{"compound": "Li2O", "space_group": "P4_2/mnm", "system": "(110)-oriented surface, 12.1 Å thick", "measured": "bulk Li2O (Fm-3m): band gap = 8.0 eV (single crystal)", "method": "HISS", "calculated band gap [eV]": 3.81}
{"compound": "TlInSc2O4", "space_group": "Cm", "method": "r²SCAN", "calculated band gap [eV]": 2.04}